DFT results

Q: What does DFT (r2SCAN) give for the SiO2/4H-SiC(1-100) interface with one nearby Si atom replaced by C (0.3 Å into the 4H-SiC from interface 2, at a site bonded to 3 C + 1 O) (remark: one site in one model; shallow levels aren't counted; includes a wider rearrangement of the stack)?
A: The favoured charge state with the Fermi energy at the 4H-SiC VBM is 2 e and the stable charge q for a Fermi energy at the 4H-SiC conduction-band edge is 0.00 e.

Q: What does DFT (r2SCAN) give for a Si vacancy near the interface of Al2O3 on 4H-SiC(0001) (0.8 Å into the 4H-SiC from interface 1, the Si face, (0001), of 4H-SiC against Al2O3, at a site bonded to 3 C + 1 O) (remark: one site in one model; shallow levels aren't counted; the defect moves or rebonds away from this site)?
A: The favoured charge state with the Fermi energy at the 4H-SiC VBM is 2 e and the stable charge q for a Fermi energy at the 4H-SiC conduction-band edge is -4 e.